Simulation summary

## ZrTa3Ga2 in Fmm2, (110) surface, 8.9 Å film
AM05 results
remark: doubtful: it includes the strain energy of another functional's geometry
surface energy: 2.45 J/m²

## IrF4 in Fdd2, (010) surface, 11.9 Å film
DFT-r2SCAN results
surface energy: 0.68 J/m²

## Ca₂GeRhSn in C2/m, monoclinic, (010) surface, 6.6 Å thin film
DFT-PBEsol results
surface energy: 1.10 J/m²

## NiCo$_3$ in R$\bar{3}$m, no. 166, (11$\bar{2}$0) surface plane, d$_{slab}$ = 7.3 Å
vdW-DF-C09 results
remark: doubtful: it includes the strain energy of another functional's geometry
surface energy: 3.27 J/m²

## Zn$_3$Ca$_2$ in P4/mbm, no. 127, (100) surface plane, d$_{slab}$ = 14.1 Å
DFT-PBEsol results
surface energy: 0.70 J/m²

## Ni$_5$Co$_4$ in I4/mmm, no. 139, (100) surface plane, d$_{slab}$ = 14.7 Å
MACE-MPA-0 (machine-learned potential) results
surface energy: 2.69 J/m²

## SnTe$_2$ in P$\bar{3}$m1, no. 164, (0001) surface plane, d$_{slab}$ = 11.3 Å
optPBE-vdW results
surface energy: 0.24 J/m²

## Al$_2$Fe$_3$Si in P6$_3$/mmc, no. 194, (10$\bar{1}$0) surface plane, d$_{slab}$ = 4.1 Å
DFT (LDA) results
remark: doubtful: it includes the strain energy of another functional's geometry
surface energy: 2.60 J/m²